Calculated properties

Q: What does DFT (r2SCAN) give for Na₂Ag₃F₈ (P1̄, triclinic)?
A: The density of states effective mass for electrons is 10 m_0, the effective conduction band density of states (300 K) is 8.4e+20 per cm³, the CB1–CB2 separation within the CBM spin channel is 0.01 eV, the hole effective mass is 13 m_0, the hole DOS mass mdh is 9.8 m_0 and the effective density of states in the valence band at 300 K is 7.7e+20 per cm³.

Q: What does r2SCAN+U give for PbNiOsO₆ (P312, trigonal)?
A: The heat of formation is -1.18 eV atom⁻¹.